When HfZrTi₂S₈ (space group P1) is calculated with PW91, the calculated band gap is 0.6 eV.

When ordered GeS₀.₅Te₀.₅ (space group Cm) is calculated with HSE06 hybrid DFT, the calculated band gap is 0.9 eV.